Computed values

r2SCAN+U predicts that Nb2Ti3Ni3Li4O16 (Cm) has a net magnetic moment μ of 0.00 μB/atom.

r2SCAN+U gives TiNi4GeO8 (Immm) a G-modulus of 85 GPa and an E-modulus of 214 GPa.